crystal	symmetry	case	functional	remark	net spin moment of the cell [μB]	largest spin moment on one atom [μB]
willemite-II Si3N4	I-43d, No. 220	neutral vacancy on the silicon sublattice (V_Si), cell size N_atoms = 28	RPBE	-	4	0.553
EuGaAl2As (europium gallium aluminum arsenide)	P3m1, No. 156	silicon-on-aluminum substitution (Si_Al) (7-fold site), 1 out of 12	r²SCAN	-	42.34	6.815
3C-AlN	-	cadmium-on-aluminum substitution (Cd_Al), 1 out of 16	GGA-PBEsol	-	1	0.109
Cd3Al2SnO8 (cadmium aluminum tin oxide)	Cm, No. 8	neutral vacancy on the aluminum sublattice (V_Al) (site 2 of 2), cell size N_atoms = 28	PBEsol+D3(BJ)	-	3	0.444
WMoS3Se	P3m1, No. 156	iron-on-molybdenum substitution (Fe_Mo), 1 out of 4	PBE+D3(BJ)	-	2.005	1.734
rutile-type MnF2	-	neutral lithium interstitial (Li_i), cell size N_atoms = 24	revPBE	doubtful	0.008	4.385
In3GaO6	R3	Pb substituting for Ga, 1 in 4	r2SCAN+D3(BJ)	doubtful	0.481	0.093
Y3ScO6 (yttrium scandium oxide)	R3, No. 146	hafnium-on-yttrium substitution (Hf_Y) (site 2 of 3), 1 out of 9	r²SCAN	doubtful	1	0.331